DFT results

gas-phase dissociation MgCpH → MgH + Cp / B2GP-PLYP-D3(BJ)//ωB97X-D3(BJ) (remark: not checked against measurements) / dissociation energy at 0 K: 3.69 eV
the gas-phase dissociation Zr(NH2) → Zr + NH2 / r²SCAN-D4//ωB97X-D3(BJ) (remark: not checked against measurements; a ground state's spin is unsure; an atom's spin-orbit lowering may be too small) / dissociation energy at 0 K: 3.95 eV
O atom loss from gaseous VOCl to form VCl / ωB97M-V//ωB97X-D3(BJ) (remark: not checked against measurements; unsure, as CCSD(T) disagrees) / dissociation energy at 0 K: 6.31 eV
the gas-phase dissociation GaCl(AsH3) → Ga(AsH3) + Cl / PBE0-D3(BJ)//ωB97X-D3(BJ) (remark: not checked against measurements) / dissociation energy at 0 K: 4.63 eV
symmetric cleavage of gas-phase N2H2 to give NH + NH, parent molecule: diazene / ωB97M-V//ωB97X-D3(BJ) (remark: not checked against measurements) / dissociation energy at 0 K: 5.24 eV
gas-phase Ru(CO)3(PF3) fragmentation yielding Ru(CO)2(PF3) and CO / r²SCAN-D4//ωB97X-D3(BJ) (remark: not checked against measurements) / dissociation energy at 0 K: 1.94 eV
the gas-phase dissociation benzotriazole → C6H4N3 (SMILES c1ccc2c(c1)[N]N=N2) + H / ωB97M-V//ωB97X-D3(BJ) (remark: not checked against measurements) / dissociation energy at 0 K: 4.46 eV
gas-phase dissociation InH2(iPr) → InH(iPr) + H / PBE0-D3(BJ)//ωB97X-D3(BJ) (remark: not checked against measurements) / dissociation energy at 0 K: 2.82 eV
gas-phase dissociation GaCl3(NHMe2) → GaCl2(NHMe2) + Cl / r²SCAN-D4//ωB97X-D3(BJ) (remark: not checked against measurements) / dissociation energy at 0 K: 4.47 eV
gas-phase dissociation SiPh → Si + Ph / ωB97M-V//ωB97X-D3(BJ) (remark: not checked against measurements) / dissociation energy at 0 K: 3.58 eV
the gas-phase dissociation TeMe(SH) → TeMe + SH / r²SCAN-D4//ωB97X-D3(BJ) (remark: not checked against measurements) / dissociation energy at 0 K: 2.18 eV
the gas-phase dissociation FeCp → Fe + Cp / r²SCAN-D4//ωB97X-D3(BJ) (remark: not checked against measurements; a ground state's spin is unsure) / dissociation energy at 0 K: 2.90 eV
gas-phase SiCl2(OH2) fragmentation yielding SiCl2 and H2O / PBE0-D3(BJ)//ωB97X-D3(BJ) (remark: not checked against measurements) / dissociation energy at 0 K: 0.49 eV
gas-phase In(NH2)3 fragmentation yielding In(NH2)2 and NH2 / r²SCAN-D4//ωB97X-D3(BJ) (remark: not checked against measurements) / dissociation energy at 0 K: 2.75 eV
gas-phase RuCl2(NH2) fragmentation yielding RuCl2 and NH2 / ωB97M-V//ωB97X-D3(BJ) (remark: not checked against measurements) / dissociation energy at 0 K: 2.18 eV
gas-phase dissociation WO(NMe2) → W(NMe2) + O / PBE0-D3(BJ)//ωB97X-D3(BJ) (remark: not checked against measurements) / dissociation energy at 0 K: 7.38 eV
gas-phase dissociation SiH2(NMe2)2 → SiH2(NMe2) + NMe2 / PBE0-D3(BJ)//ωB97X-D3(BJ) (remark: not checked against measurements) / dissociation energy at 0 K: 3.74 eV
gas-phase dissociation ZnMe(hmds) → Zn(hmds) + CH3, hmds: bis(trimethylsilyl)amido / B2GP-PLYP-D3(BJ)//ωB97X-D3(BJ) (remark: not checked against measurements) / dissociation energy at 0 K: 3.20 eV
Br atom loss from gaseous TaClBr3 to form TaClBr2 / r²SCAN-D4//ωB97X-D3(BJ) (remark: not checked against measurements; a ground state's spin is unsure) / dissociation energy at 0 K: 3.91 eV
the gas-phase dissociation ReO2Br → ReOBr + O / ωB97M-V//ωB97X-D3(BJ) (remark: not checked against measurements) / dissociation energy at 0 K: 6.61 eV
gas-phase Mn(OH)(CO)3 fragmentation yielding Mn(CO)3 and OH / r²SCAN-D4//ωB97X-D3(BJ) (remark: not checked against measurements; the double hybrid and the other functionals disagree) / dissociation energy at 0 K: 4.41 eV
gas-phase dissociation Sn(OMe)2 → Sn(OMe) + OCH3 / ωB97M-V//ωB97X-D3(BJ) (remark: not checked against measurements) / dissociation energy at 0 K: 3.47 eV
gas-phase dissociation TiCl(NMe2) → Ti(NMe2) + Cl / ωB97M-V//ωB97X-D3(BJ) (remark: not checked against measurements; a ground state's spin is unsure) / dissociation energy at 0 K: 5.14 eV
gas-phase dissociation GeMe3(OiPr) → GeMe3 + OiPr / r²SCAN-D4//ωB97X-D3(BJ) (remark: not checked against measurements) / dissociation energy at 0 K: 3.82 eV
Cl atom loss from gaseous PH2Cl to form PH2 / r²SCAN-D4//ωB97X-D3(BJ) (remark: not checked against measurements) / dissociation energy at 0 K: 3.25 eV
Br atom loss from gaseous PtBr4 to form PtBr3 / B2GP-PLYP-D3(BJ)//ωB97X-D3(BJ) (remark: not checked against measurements; a ground state's spin is unsure) / dissociation energy at 0 K: 1.75 eV
gas-phase dissociation TaMe2 → TaMe + CH3 / B2GP-PLYP-D3(BJ)//ωB97X-D3(BJ) (remark: not checked against measurements; spin-contaminated) / dissociation energy at 0 K: 3.02 eV
Cl atom loss from gaseous MoF4Cl2 to form MoF4Cl / ωB97M-V//ωB97X-D3(BJ) (remark: not checked against measurements) / dissociation energy at 0 K: 1.54 eV
gas-phase dissociation Se(SiMe3)F → SeF + SiMe3 / PBE0-D3(BJ)//ωB97X-D3(BJ) (remark: not checked against measurements) / dissociation energy at 0 K: 3.30 eV
F atom loss from gaseous NbF5(PH3) to form NbF4(PH3) / PBE0-D3(BJ)//ωB97X-D3(BJ) (remark: not checked against measurements) / dissociation energy at 0 K: 5.17 eV
F atom loss from gaseous SnFBr to form SnBr / ωB97M-V//ωB97X-D3(BJ) (remark: not checked against measurements) / dissociation energy at 0 K: 5.02 eV
gas-phase dissociation Si(CH2Ph)F3 → Si(CH2Ph)F2 + F / PBE0-D3(BJ)//ωB97X-D3(BJ) (remark: not checked against measurements) / dissociation energy at 0 K: 6.73 eV